DFT results

| compound | space group | method | mean Bader basin volume (Ca) [Å³] | mean Bader basin volume (Fe) [Å³] | mean Bader basin volume (Mo) [Å³] | mean Bader basin volume (O) [Å³] |
|---|---|---|---|---|---|---|
| Ca2FeMoO6 | C2/m | r²SCAN+U | 11.8 | 8.8 | 8.3 | 12.8 |